First-principles data

Within DFT (r2SCAN), Ti2MoPb (P4/mmm, No. 123) is found to have a net magnetic moment μ of 0.00 μB/atom.
Within r2SCAN+rVV10, BaYAgSe3 (Cmcm, No. 63) is found to have a net magnetic moment μ of 0.00 μB/atom.
Sc2SnSb (R-3m, No. 166) was studied in DFT (r2SCAN), where its volumetric mass density equals 5.38 g/cm³, its cohesive energy per atom equals 4.23 eV per atom and its D(EF) equals 0.447 per eV per atom.
Ga4GeSb2Se (I-42m, No. 121) was studied in DFT (r2SCAN), where its net magnetic moment μ equals 0.00 μB/atom.
Mg2V2O7 (C2/c) was studied in DFT (r2SCAN), where its E_f equals -2.77 eV per atom. Experimentally, Mg2V2O7 (phase not stated) has a formation enthalpy of -2836 kJ/mol (298 K).
TiMnPt2 (I4/mmm, No. 139) was studied in DFT (r2SCAN), where its largest atomic magnetic moment equals 4.00 μ_B, its saturation magnetic polarisation Js equals 0.00 T, its absolute value of the spin polarization at EF equals 0.00 % and its energy by which FM order is favored over the best competing order equals -35 meV per magnetic atom.
Ga2SnTe (I-42d) was studied in G0W0@r2SCAN, where its lowest direct QP gap from one-shot GW starting from r2SCAN equals 0.65 eV and its lowest direct bandgap relative to the fundamental bandgap (one-shot GW from r2SCAN) equals 0.00 eV.
The (101) surface of HgSnBi2 (Pmmn) was studied in r2SCAN+rVV10 (remark: perhaps lowered by a distortion), where its γ_surf equals 0.48 J/m².